Simulation summary

According to DFT (PBEsol), the (110) surface of Ti5Pd (P4/mmm) (8.2 Å film) has a work function of 3.96 eV.

At the r2SCAN meta-GGA level, the (001) surface plane of Ag4 As2 Ba1 (No. 136) (6.4 Å thick film) shows a work function of 3.95 eV.

According to r2SCAN meta-GGA, the (110) surface plane of Fe1 Ir4 Zn1 (No. 123) (7.6 Å thick film) (remark: not the ground state; doubtful) has a work function of 5.12 eV.

At the DFT-LDA level, the (001) surface plane of Au2 Pd1 Ti1 (No. 59) (9.9 Å thick film) shows a work function of 4.81 eV.

According to HSE06 hybrid DFT, a slab cut parallel to the (110) plane of Ga1 O1 (~9 Å thick, outermost Ga replaced by Al) (remark: doubtful: this k-mesh is coarse for a metal) has a work function of 4.78 eV.

At the r2SCAN meta-GGA level, the (110) surface plane of Cu4 Mg5 Zn1 (No. 123) (8.8 Å thick film) shows a work function of 3.90 eV.

At the DFT (PBEsol) level, a (100) film of Fe5Pt5Pd2 (about 12 Å thick (on the ordered crystal's own axes), with Co for the outermost Fe) shows a work function of 5.06 eV.

At the r2SCAN meta-GGA level, the (11$\bar{2}$0) surface plane of Co2 Ni3 Pt2 (No. 160) (6.5 Å thick film) shows a work function of 4.70 eV.

According to vdW-DF, the (10$\bar{1}$0) surface plane of Al3 Ge2 Ni1 Y3 (No. 189) (17.9 Å thick film) has a work function of 2.73 eV.

According to HSE06 hybrid DFT, the (110) surface plane of Cu5 Mg4 Zn1 (No. 123) (8.7 Å thick film) has a work function of 3.87 eV.

According to DFT (PBEsol), the (110) surface plane of Cu1 Pd2 Ta1 (No. 123) (8.0 Å thick film) has a work function of 4.63 eV.

According to DFT (PBEsol), the (110) surface of TiAuAl (F-43m) (6.4 Å film) has a work function of 4.23 eV.

According to r2SCAN meta-GGA, the (10-10) surface of HfNiGe (P63mc) (7.0 Å film) has a work function of 4.83 eV.

At the HSE06 hybrid DFT level, a (010) film of SrAu2AgGe (about 9 Å thick ({100} on the underlying tetragonal axes), with Si for the outermost Ge) shows a work function of 3.52 eV.

According to DFT (PBEsol), the (001) surface plane of O5 Ti4 (No. 87) (6.2 Å thick film) has a work function of 2.20 eV.

According to r2SCAN meta-GGA, the (100) surface plane of Al2 Cu2 Zn1 (No. 59) (8.1 Å thick film) has a work function of 4.62 eV.